## C8H26Al2N4 (#2), 4.5 GPa
SCAN+rVV10 results
computed bandgap energy: 4.22 eV

## Ni5AgCu4Bi2 (#8), lattice fixed to that of Ni5AgCu4Sn2
DFT-r2SCAN results
computed bandgap energy: 0.00 eV